{"compound": "the aqueous oxidation of the Si-Si bond of SiH2(SiH3)-SiH3 (a cluster model of silicon) by ClO⁻", "system": "3 further explicit waters, etchant at 1 mol/L, multistep oxidation", "method": "ωB97M-V/SMD//B3LYP-D4", "remark": "this method missed its lab check", "complexation free energy at 25 °C (reactant complex minus separated reactants) [kJ/mol]": 39.5, "G(TS1) − G(separated reactants) for Si–O formation at 25 °C [kJ/mol]": 51.3, "Gibbs free energy change for forming the intermediate adduct from the separated reactants at 25 °C [kJ/mol]": 44.4, "Gibbs energy of the second transition state relative to the separated reactants (Si-O forms, Si-Si breaks and O-Cl breaks, 25 °C) [kJ/mol]": 60.1, "Gibbs free energy of the product complex relative to the separated reactants at 25 °C [kJ/mol]": -445.4}
{"compound": "acidic Si-O hydrolysis of Si(OH)3-OHf(OH)3 (Hf silicate cluster) with H3O⁺(aq)", "system": "1 M etchant, 3 more waters treated explicitly, associative channel", "method": "r²SCAN-D4/SMD//B3LYP-D4", "remark": "this method missed its lab check; includes the metal's uptake of water; the metal may hold too few waters; forms with a further bridge, which can be much lower, were left out", "complexation free energy at 25 °C (reactant complex minus separated reactants) [kJ/mol]": -56.3, "G(TS1) − G(separated reactants) for Si–O formation at 25 °C [kJ/mol]": 16.2, "free-energy difference at 25 °C (first intermediate, an adduct, minus separated reactants) [kJ/mol]": 6.8, "free energy of the hydrogen-transfer transition state TS2 with respect to the isolated reactants at 25 °C [kJ/mol]": 3.3, "ΔG(separated reactants → adduct Int2) at 25 °C [kJ/mol]": -4.5, "ΔG‡ for Si-O bond cleavage via TS3 measured from the separated reactants at 25 °C [kJ/mol]": 9.9}
{"compound": "GeH2(SiH3)-H + OH⁻ (aqueous Ge-H cleavage, SiGe cluster model)", "system": "microsolvated by 3 additional H2O, c(etchant) = 1 mol/L, direct path without an adduct", "method": "r²SCAN-D4/SMD//B3LYP-D4", "remark": "this method missed its lab check", "complexation free energy at 25 °C (reactant complex minus separated reactants) [kJ/mol]": 28.8, "ΔG of the intermediate vs. separated reactants (bond broken, new group bound to the center, 25 °C) [kJ/mol]": 109.1, "free energy of the hydrogen-transfer transition state TS2 with respect to the isolated reactants at 25 °C [kJ/mol]": 105.5, "Gibbs free energy of the product complex relative to the separated reactants at 25 °C [kJ/mol]": 15.4}
{"compound": "HCl-induced splitting of InCl2(H2O)-AsH2 (InAs model cluster) at its In–As bond under aqueous conditions", "system": "3 extra explicit H2O, [preassociated etchant] = 1 M, via initial coordination of the entering group to the metal", "method": "ωB97M-V/C-PCM//B3LYP-D4", "remark": "this method missed its lab check; includes the metal's uptake of water; the metal may hold too few waters", "complexation free energy at 25 °C (reactant complex minus separated reactants) [kJ/mol]": 19.0, "G(TS1) − G(separated reactants) for In–Cl formation at 25 °C [kJ/mol]": 32.1, "Gibbs energy change at 25 °C from the separated reactants to the first intermediate (bond uncleaved, metal bearing a new group other than water) [kJ/mol]": -11.7, "free energy of the hydrogen-transfer transition state TS2 with respect to the isolated reactants at 25 °C [kJ/mol]": 44.7, "relative free energy of the bond-intact second intermediate bearing a new non-aqua ligand on the metal (25 °C, sum of isolated reactants set to zero) [kJ/mol]": -16.9, "Gibbs free energy of the product complex relative to the separated reactants at 25 °C [kJ/mol]": -6.9}
{"compound": "aqueous cleavage of the Si-O bond of SiF3-OSi(CH3)3 (a cluster model of a silylated oxide or low-k film) by HF with H3O⁺", "system": "explicit solvation by 3 extra waters, 1 molar etchant in preassociated form, associative channel", "method": "r²SCAN-D4/SMD//B3LYP-D4", "remark": "this method missed its lab check", "complexation free energy at 25 °C (reactant complex minus separated reactants) [kJ/mol]": 34.3, "relative Gibbs energy of TS1 (Si-F bond forming and H transfer, 25 °C, separated reactants taken as zero) [kJ/mol]": 54.4, "free-energy difference at 25 °C (first intermediate, an adduct, minus separated reactants) [kJ/mol]": 34.6, "free energy of the hydrogen-transfer transition state TS2 with respect to the isolated reactants at 25 °C [kJ/mol]": 31.7, "ΔG(separated reactants → adduct Int2) at 25 °C [kJ/mol]": 27.7, "G_rel of the 3rd TS (Si-O bond-forming step, T = 25 °C, zero at separated reactants) [kJ/mol]": 37.5}
{"compound": "the aqueous cleavage of the Ge-Si bond of Ge(SiH3)(OH)2-SiH3 (a cluster model of SiGe) by F⁻", "system": "6 further explicit waters, etchant at 1 mol/L, direct path with no adduct", "method": "PBE0-D3(BJ)/SMD//B3LYP-D4", "remark": "this method missed its lab check", "complexation free energy at 25 °C (reactant complex minus separated reactants) [kJ/mol]": -0.5, "G_rel of the first TS (Ge-F forming, Ge-Si breaking) at 25 °C, referenced to the free reactants [kJ/mol]": 121.8, "ΔG of the intermediate vs. separated reactants (bond broken, new group bound to the center, 25 °C) [kJ/mol]": 108.6, "free energy of the hydrogen-transfer transition state TS2 with respect to the isolated reactants at 25 °C [kJ/mol]": 106.5, "Gibbs free energy of the product complex relative to the separated reactants at 25 °C [kJ/mol]": 24.3}
{"compound": "H2SO4-induced splitting of In(OH)2(H2O)-PH2 (InP model cluster) at its In–P bond under aqueous conditions", "system": "3 extra explicit H2O, [preassociated etchant] = 1 M, via initial coordination of the entering group to the metal", "method": "LC-ωPBE-D3(BJ)/SMD//B3LYP-D4", "remark": "this method missed its lab check; includes the metal's uptake of water; the metal may hold too few waters", "complexation free energy at 25 °C (reactant complex minus separated reactants) [kJ/mol]": -79.8, "G(TS1) − G(separated reactants) for In–O formation at 25 °C [kJ/mol]": -66.9, "Gibbs energy change at 25 °C from the separated reactants to the first intermediate (bond uncleaved, metal bearing a new group other than water) [kJ/mol]": -91.8, "Gibbs energy ΔG at 25 °C of transition state 2 (2 hydrogen transfers) referenced to infinitely separated reactants [kJ/mol]": -22.4, "relative free energy of the bond-intact second intermediate bearing a new non-aqua ligand on the metal (25 °C, sum of isolated reactants set to zero) [kJ/mol]": -78.8, "ΔG‡ for In-P bond cleavage via TS3 measured from the separated reactants at 25 °C [kJ/mol]": -41.8}
{"compound": "Si–O hydrolysis (cluster: Si(OH)3-OSiH3, model for: SiO2, reagent and solvent: water)", "system": "associative pathway in pure water, 6 extra explicit H2O", "method": "PBE0-D3(BJ)/SMD//B3LYP-D4", "remark": "this method missed its lab check", "complexation free energy at 25 °C (reactant complex minus separated reactants) [kJ/mol]": 2.4, "free-energy difference at 25 °C (first intermediate, an adduct, minus separated reactants) [kJ/mol]": 72.2, "ΔG(separated reactants → adduct Int2) at 25 °C [kJ/mol]": 71.5, "Gibbs free energy of the product complex relative to the separated reactants at 25 °C [kJ/mol]": 15.8}
{"compound": "HF-induced splitting of SiH2(OH)-SnH3 (SiGeSn model cluster) at its Si–Sn bond under aqueous conditions", "system": "1 M etchant, 3 more waters treated explicitly, associative channel", "method": "PBE0-D3(BJ)/SMD//B3LYP-D4", "remark": "this method missed its lab check", "complexation free energy at 25 °C (reactant complex minus separated reactants) [kJ/mol]": 17.0, "free-energy difference at 25 °C (first intermediate, an adduct, minus separated reactants) [kJ/mol]": 56.5, "ΔG(separated reactants → adduct Int2) at 25 °C [kJ/mol]": 14.4, "G_rel of the 3rd TS (Si–Sn bond scission with H transfer, T = 25 °C, zero at isolated reactants) [kJ/mol]": 39.7, "Gibbs free energy of intermediate 3 (bond cleaved, new group on the central atom) relative to the separated reactants at 25 °C [kJ/mol]": 15.2, "ΔG(TS4) vs. separated reactants (H transfer, 25 °C) [kJ/mol]": 25.8}
{"compound": "H2O2-mediated Si–Si oxidation in water at the Si(OH)F-Si edge unit of a Si(100) cluster model (ten-atom Si cage, dangling bonds saturated with hydrogen)", "system": "1 M etchant, +3 explicit H2O, multi-step oxidation", "method": "ωB97M-V/SMD//B3LYP-D4", "remark": "this method missed its lab check", "complexation free energy at 25 °C (reactant complex minus separated reactants) [kJ/mol]": 23.6, "Gibbs free energy change for forming the intermediate adduct from the separated reactants at 25 °C [kJ/mol]": 44.9, "Gibbs free energy of TS2 (Si–O formation, Si–Si and O–O cleavage, H transfer) relative to the separated reactants at 25 °C [kJ/mol]": 69.1, "Gibbs free energy of the product complex relative to the separated reactants at 25 °C [kJ/mol]": -505.8}
{"compound": "breaking of the Si-Si bond by HF in aqueous solution (SiGe modeled as the cluster Si(GeH3)2(OH)-SiH3)", "system": "1 M etchant, 3 more waters treated explicitly, associative channel", "method": "LC-ωPBE-D3(BJ)/SMD//B3LYP-D4", "remark": "this method missed its lab check", "complexation free energy at 25 °C (reactant complex minus separated reactants) [kJ/mol]": 17.9, "Gibbs activation energy ΔG‡ of TS1 measured from the separate reactants (2 H transfers with formation of the Si-F bond, 25 °C) [kJ/mol]": 65.4, "Gibbs free energy change for forming the intermediate adduct from the separated reactants at 25 °C [kJ/mol]": 65.1, "relative Gibbs energy of TS2 at 25 °C (Si-Si bond cleavage and 2 H transfers, separated reactants = 0) [kJ/mol]": 111.8, "Gibbs free energy of the product complex relative to the separated reactants at 25 °C [kJ/mol]": -75.4}
{"compound": "aqueous cleavage of the Si-Si bond of SiF-Si at a corner of a ten-atom cage cut from silicon and capped with H, as on a (111) face (a cluster model of silicon) by F⁻", "system": "1 M etchant, 3 more waters treated explicitly, associative channel", "method": "LC-ωPBE-D3(BJ)/SMD//B3LYP-D4", "remark": "this method missed its lab check", "complexation free energy at 25 °C (reactant complex minus separated reactants) [kJ/mol]": 36.9, "free-energy difference at 25 °C (first intermediate, an adduct, minus separated reactants) [kJ/mol]": 38.2, "G(INT2) − G(separated reactants) at 25 °C (bond broken, new group on the center) [kJ/mol]": 84.9, "Gibbs free energy of intermediate 3 (bond cleaved, new group on the central atom) relative to the separated reactants at 25 °C [kJ/mol]": 90.2, "ΔG(TS4) vs. separated reactants (H transfer, 25 °C) [kJ/mol]": 86.3, "Gibbs free energy of the product complex relative to the separated reactants at 25 °C [kJ/mol]": -49.1}
{"compound": "aqueous Ge–Si cleavage reaction between OH⁻ and Ge(OSiH3)(SiH3)2-SiH3 (a molecular model of SiGe with a native oxide overlayer)", "system": "1 M etchant, 3 more waters treated explicitly, associative channel", "method": "LC-ωPBE-D3(BJ)/SMD//B3LYP-D4", "remark": "this method missed its lab check", "complexation free energy at 25 °C (reactant complex minus separated reactants) [kJ/mol]": 34.2, "free-energy difference at 25 °C (first intermediate, an adduct, minus separated reactants) [kJ/mol]": 21.9, "G(INT2) − G(separated reactants) at 25 °C (bond broken, new group on the center) [kJ/mol]": 102.5, "free energy of the third activated complex (H transfer) relative to the sum of the individual reactant free energies at 25 °C [kJ/mol]": 102.6, "Gibbs free energy of the product complex relative to the separated reactants at 25 °C [kJ/mol]": -0.4}
{"compound": "the aqueous cleavage of the Si-N bond of Si(NH2)-NH at a corner of the cage Si4(NH)6, whose other corners bear H (a cluster model of silicon nitride) by F⁻", "system": "3 further explicit waters, etchant at 1 mol/L, associative path", "method": "PBE0-D3(BJ)/SMD//B3LYP-D4", "remark": "this method missed its lab check", "complexation free energy at 25 °C (reactant complex minus separated reactants) [kJ/mol]": 24.3, "G(TS1) − G(separated reactants) for Si–F formation at 25 °C [kJ/mol]": 55.2, "free-energy difference at 25 °C (first intermediate, an adduct, minus separated reactants) [kJ/mol]": 37.3, "free energy of the hydrogen-transfer transition state TS2 with respect to the isolated reactants at 25 °C [kJ/mol]": 48.2, "ΔG(separated reactants → adduct Int2) at 25 °C [kJ/mol]": 42.6, "relative Gibbs energy of intermediate 3 (adduct, 25 °C, separated reactants = 0) [kJ/mol]": 40.0}
{"compound": "OH⁻-mediated Si–O bond scission in the SiO2 model cluster Si(OH)2F-OSi(OH)3 in water", "system": "1 M etchant, 6 more waters treated explicitly, associative channel", "method": "ωB97M-V/C-PCM//B3LYP-D4", "remark": "this method missed its lab check", "complexation free energy at 25 °C (reactant complex minus separated reactants) [kJ/mol]": -42.3, "relative Gibbs energy of TS1 (Si-O bond forming and H transfer, 25 °C, separated reactants taken as zero) [kJ/mol]": -17.9, "Gibbs free energy change for forming the intermediate adduct from the separated reactants at 25 °C [kJ/mol]": -45.7, "Gibbs free energy of TS2 (Si–O bond cleavage) relative to the separated reactants at 25 °C [kJ/mol]": 0.5, "Gibbs free energy of the product complex relative to the separated reactants at 25 °C [kJ/mol]": -34.9}
{"compound": "Si–O bond scission in aqueous Si(OSiH3)2(OH)-OSiH3, a molecular model of SiO2, by H2O with the aid of NH3", "system": "1 M etchant, 3 more waters treated explicitly, associative channel", "method": "PBE0-D3(BJ)/SMD//B3LYP-D4", "remark": "this method missed its lab check", "complexation free energy at 25 °C (reactant complex minus separated reactants) [kJ/mol]": 8.3, "relative Gibbs energy of TS1 (Si-O bond forming and H transfer, 25 °C, separated reactants taken as zero) [kJ/mol]": 57.1, "Gibbs free energy change for forming the intermediate adduct from the separated reactants at 25 °C [kJ/mol]": 33.7, "Gibbs free energy of TS2 (Si–O bond cleavage) relative to the separated reactants at 25 °C [kJ/mol]": 54.6, "Gibbs free energy of the product complex relative to the separated reactants at 25 °C [kJ/mol]": 11.8}